[HISS] MoAu5 [P2/m], (001) plane strained biaxially by -1.6%: D(E) averaged from about 0.4 eV below to about 0.4 eV above E_F = 0.295 states/eV per atom, maximum site-projected spin moment = 3.012 μB
[rev-vdW-DF2] Zr4S5Se2Te [P3m1]: D(E) averaged from about 0.4 eV below to about 0.4 eV above E_F = 0.484 states/eV per atom
[LDA] Ge5C7 [Cm], -3.6% biaxial strain in (001), no Poisson relaxation: D(E) averaged from about 0.4 eV below to about 0.4 eV above E_F = 0.162 states/eV per atom, average in-plane normal stress (+ tensile, − compressive) = -19.77 GPa
[r²SCAN] VRhPd6 [P4/mmm]: D(E) averaged from about 0.4 eV below to about 0.4 eV above E_F = 1.221 states/eV per atom, polycrystalline shear modulus in the Voigt-Reuss-Hill approximation = 75.53 GPa, polycrystalline Young's modulus (Hill) = 200.1 GPa, elastic stiffness constant C11 = 321.8 GPa, elastic stiffness constant C12 = 92.90 GPa, elastic stiffness constant C13 = 159.8 GPa
[LDA] LiVTe2 [P-6m2]: D(E) averaged from about 0.4 eV below to about 0.4 eV above E_F = 0.678 states/eV per atom
[rev-vdW-DF2] Ga3B4N4P3 [R3m]: D(E) averaged from about 0.4 eV below to about 0.4 eV above E_F = 0.096 states/eV per atom
[r²SCAN+rVV10] Ni3Ag6Sn2Bi [P3m1]: D(E) averaged from about 0.4 eV below to about 0.4 eV above E_F = 0.400 states/eV per atom
[PBEsol] Cr2Pt9Cu [I4/mmm], I4/mmm site ordering, fraction of unlike pairs = 67%: D(E) averaged from about 0.4 eV below to about 0.4 eV above E_F = 1.062 states/eV per atom, spin polarization around the Fermi energy = 35.23 %, maximum site-projected spin moment = 2.519 μB, energy relative to the ordered P4/mmm structure = 0.510 meV/atom